Computed values

tetragonal Ga2Zn2Y in I4/mmm | PET-OMAD-S (machine-learned potential) | C44: 42.43 GPa | isotropic Poisson ratio (VRH): 0.299
Pb2CdSTe2 in P-3m1, (11-20) surface, 10.8 Å film | DFT-PBEsol | surface energy: 0.35 J m⁻²